| crystal | symmetry | case | functional | remark | result |
|---|---|---|---|---|---|
| cubic PtAl2 | Fm-3m | solute Mo atoms, chemical-potential range limited by precipitation of the pure elements or by vacancies forming spontaneously, without other compounds as competing phases | PBEsol on r²SCAN geometries | the same calculation in r2SCAN missed its lab check | activation energy for Al-vacancy-mediated diffusion at equilibrium under Pt-rich conditions, referenced to the most stable site 2.64 eV; equilibrium activation energy for diffusion by the Al vacancy mechanism, relative to its most stable site (Al-rich limit) 4.48 eV |
| cubic OsAl | Pm-3m | solute Ti atoms, chemical-potential range limited by precipitation of the pure elements or by vacancies forming spontaneously, without other compounds as competing phases | RPBE on r²SCAN geometries | the same calculation in r2SCAN missed its lab check | activation energy for Al-vacancy-mediated diffusion at equilibrium under Os-rich conditions, referenced to the most stable site 6.16 eV; equilibrium activation energy for diffusion by the Al vacancy mechanism, relative to its most stable site (Al-rich limit) 6.97 eV |
| cubic AuAl2 | Fm-3m | solute Ir atoms, chemical-potential range limited by precipitation of the pure elements or by vacancies forming spontaneously, without other compounds as competing phases | optB86b-vdW on r²SCAN geometries | the same calculation in r2SCAN missed its lab check | activation energy for Al-vacancy-mediated diffusion at equilibrium under Au-rich conditions, referenced to the most stable site 3.63 eV; equilibrium activation energy for diffusion by the Al vacancy mechanism, relative to its most stable site (Al-rich limit) 6.27 eV |
| NbAl3 | I4/mmm | dissolved Mg, rich limits set by the pure elements or spontaneous vacancies, ignoring other compounds | RPBE on r²SCAN geometries | the same calculation in r2SCAN missed its lab check | activation energy for Al-vacancy-mediated diffusion at equilibrium under Nb-rich conditions, referenced to the most stable site 2.52 eV; equilibrium activation energy for diffusion by the Al vacancy mechanism, relative to its most stable site (Al-rich limit) 3.08 eV |
| cubic RuAl | Pm-3m | solute Rh atoms, chemical-potential range limited by precipitation of the pure elements or by vacancies forming spontaneously, without other compounds as competing phases | optB86b-vdW on r²SCAN geometries | the same calculation in r2SCAN missed its lab check; this route is in doubt | activation energy for Al-vacancy-mediated diffusion at equilibrium under Ru-rich conditions, referenced to the most stable site 7.24 eV; equilibrium activation energy for diffusion by the Al vacancy mechanism, relative to its most stable site (Al-rich limit) 11.01 eV |
| tetragonal TiAl3 | I4/mmm | solute Cd atoms, chemical-potential range limited by precipitation of the pure elements or by vacancies forming spontaneously, without other compounds as competing phases | optB86b-vdW on r²SCAN geometries | the same calculation in r2SCAN missed its lab check; this route is in doubt | activation energy for Al-vacancy-mediated diffusion at equilibrium under Ti-rich conditions, referenced to the most stable site 2.52 eV; equilibrium activation energy for diffusion by the Al vacancy mechanism, relative to its most stable site (Al-rich limit) 3.06 eV |
| RhAl | Pm-3m | dissolved Sn, rich limits set by the pure elements or spontaneous vacancies, ignoring other compounds | PBEsol on r²SCAN geometries | the same calculation in r2SCAN missed its lab check | activation energy for Al-vacancy-mediated diffusion at equilibrium under Rh-rich conditions, referenced to the most stable site 1.89 eV; equilibrium activation energy for diffusion by the Al vacancy mechanism, relative to its most stable site (Al-rich limit) 3.82 eV |